First-principles data

- clean W(110) surface, reaction aniline → NHPh* + H* (by N-H scission), 1.13 nm² cell: r2SCAN+rVV10 (remark: not checked against measurements) ΔE_rxn (separated reactants → adsorbed products, surface annealed) -3.94 eV
- sublimation reaction 2 AlCl3(s) → Al2Cl6(g), layered structure, space group C2/m, 2 formula units per primitive cell: r2SCAN-D4//rev-vdW-DF2 (remark: the same calculation in rev-vdW-DF2 missed its lab check on differences between like compounds) ΔE_sub (static, no vibrations) 117.9 kJ mol⁻¹, molar enthalpy of sublimation at T = 298 K 114.1 kJ mol⁻¹
- 4-layer stack of InSe in AbbA BccB CbbC AccA stacking, sites lettered from the bottom, anions in capitals: r2SCAN+rVV10 (remark: not checked against measurements) energy of the top of the valence band measured from the vacuum level on the upper side, at 0.11 of the distance from Γ to K -5.734 eV, layer-resolved VBM weight (layer 1, numbered bottom to top) 16 %, layer-resolved VBM weight (layer 2, numbered bottom to top) 34 %, layer-resolved VBM weight (layer 3, numbered bottom to top) 34 %, layer-resolved VBM weight (layer 4, numbered bottom to top) 16 %, E_CBM(Γ) − E_vac (top side) -4.550 eV
- corundum (Al2O3), Rh replacing Al, net spin 0 μB at charge 0 and 1 μB at charge -1: HISS (remark: this method missed its lab check) transition level ε(-/0) measured from the VBM 5.81 eV, transition level ε(-/0) measured down from the CBM 3.63 eV
- SbCl⁻ + O dissociation channel of electron attachment to an isolated SbOCl molecule: CCSD(T)//ωB97X-D3(BJ) (remark: not checked against measurements) minimum energy thermochemically required for the reaction at 0 K 3.03 eV
- interstitial O in non-crystalline In-Zn oxide of metal ratio In:Zn = 1:3, at a site where it rests at charge 0 as a peroxide ion, with O bonded to Zn at 1.98 Å, Zn at 2.04 Å, Zn at 2.42 Å, and O bonded to Zn at 1.98 Å, Zn at 2.04 Å: HISS (remark: a learned potential made the glass; not checked against measurements, and a related check on crystals missed; one site in one model) transition level ε(2-/0) measured down from the CBM 0.76 eV, transition level ε(2-/0) measured from the VBM 2.18 eV
- amorphous InGaZnO4 (cooled at 270 K/ps), O atom (neighbours Ga at 1.87 Å (which has 4 O), Zn at 1.94 Å (3 O), In at 2.11 Å (4 O); 2.48 Å from the defect) at an O vacancy holding one H (charge 0; as H on metal; the missing O was bonded to 2 In and 2 Zn; nearest metals Zn at 1.7 Å, Zn at 1.7 Å, In at 2.7 Å, Ga at 3.0 Å and In at 3.2 Å): r²SCAN (remark: a learned potential made the glass; the structure isn't a minimum in HSE06; it may ionize in a larger cell; this form is never the stable one in HSE06) s-orbital spin population in the atom's PAW sphere 0.006 electrons, p-electron spin moment of the atom within its PAW sphere 0.063 electrons
- cleavage of the GaH–PH3 bond in gas-phase GaH(PH3): B2GP-PLYP-D3(BJ)//ωB97X-D3(BJ) (remark: not checked against measurements) 0 K bond dissociation energy 0.26 eV
- wurtzite GaN (#186), interstitial O atom, charge 0, atom: N with 1 O at 1.46 Å and 3 Ga at 1.89 to 2.11 Å, 1.5 Å from the defect: HSE06 ΔSCF on r2SCAN geometries (remark: such values missed their lab check) N 1s XPS chemical shift relative to the defect-free host 0.93 eV
- low-cristobalite SiO2(101) (single-silanol coverage: 4.9 nm⁻²), band of the Mo-N stretch of NH2 bonded to Mo (mixed with the wag of NH2 bonded to Mo; one mode per cell) at the reacting site after the step O-MoCl4* + NH3 → O-MoCl3(NH2)* + HCl (earlier: MoCl5 binds at O-H and loses Cl as HCl), 1.6 nm² cell: GGA-PBEsol (remark: such values missed their lab check in r2SCAN+rVV10; the product may have lower forms) wave number (harmonic) 653 cm^-1
- monoclinic HfO2 (P21/c), Si on Hf's site next to interstitial O, charge -2, on the O site with 3 Hf at 2.04 to 2.14 Å, atom: Hf with 8 O at 2.04 to 2.34 Å, 1.9 Å from the defect: HSE06 ΔSCF on r2SCAN geometries (remark: such values missed their lab check, which had only other elements; the frozen core may make Hf's shifts 10 to 20% too large) Hf 4f XPS chemical shift relative to the defect-free host -0.54 eV
- cubic GaAs, Ga vacancy paired with an As-on-Ga antisite defect, in its lowest form at each charge: DD-r2SCAN transition level ε(-/0) measured from the VBM 0.33 eV, ∂(ε(0/-1) − E_VBM)/∂P -10 meV/GPa, d[EC − ε(0/-1)]/dP 124 meV/GPa